{"formula": "O vacancy near the o-Hf0.5Zr0.5O2(100)/a-Al2O3 interface", "case": "at a depth of 1.0 Å in amorphous Al2O3 from interface 2, with 2 Al and 1 Zr nearest neighbors", "xc": "TASK", "remark": "one site in one model; shallow levels aren't counted; a lower structure may be missing", "lowest-formation-energy charge state at the VBM of orthorhombic Hf0.5Zr0.5O2 [e]": 2, "most stable charge state for EF at the conduction band minimum of orthorhombic Hf0.5Zr0.5O2 [e]": 0.00}